Q: What does r²SCAN+rVV10 give for C10H14Br2Ru (space group P-1, no. 2)?
A: The electron effective mass is 5.90 electron masses.

Q: What does r²SCAN+U give for NiRb3Cs3F8 (space group R-3m, no. 166)?
A: The electron effective mass is 0.65 electron masses.